DFT results

SnGe6Si (P3m1), neutral Ge interstitial, 32-atom cell, from the pure elements / LDA (remark: doubtful: it includes the strain energy of another functional's geometry) / E_form: 2.33 eV